Calculated properties

At the r²SCAN level, indium orthoarsenate (InAsO$_{4}$) [No. 152] shows a computed minimum vertical band gap of 3.110 eV.

According to GLLB-SC, MgScSe$_{2}$I [No. 119] has a computed minimum vertical band gap of 3.782 eV.